Computed values

| Crystal | Symmetry | Case | Theory | Result | experiment |
|---|---|---|---|---|---|
| YBiTe | P4/nmm | spin-orbit: if heavy | Ziman's formula (on r2SCAN's electron-phonon coupling, with PBEsol's spin-orbit correction) | d ln ρe-ph/dT at T = 300 K (r2SCAN, SOC-corrected where applicable) 0.342 % per K | - |
| HgBr₂ | R3̄m | - | r2SCAN+rVV10 | ρ 6.78 g/cm^3; E_hull (compound itself excluded from the hull) 19 meV/atom; energy of cohesion 1.76 eV per atom | HgBr2 (Cmc21): cohesive energy = 1.57 eV per atom (heats of formation); HgBr2 (rhombic, Cmc21): density = 6.05 g/cm³ |
| Ta₂CAs | P6₃/mmc | - | r2SCAN meta-GGA | calculated Eg 0.00 eV | - |
| GeTe₂ | I4̄2d | - | Boltzmann transport with scattering in proportion to the density of states (r2SCAN's bands fitted to HSE06's, with spin-orbit coupling) | S (n-type, 10²¹ cm⁻³, 600 K, 1/τ ∝ DOS) 10 uV/K; thermopower at 600 K for hole doping of 10²¹ cm⁻³ in the DOS scattering model 8 uV/K | - |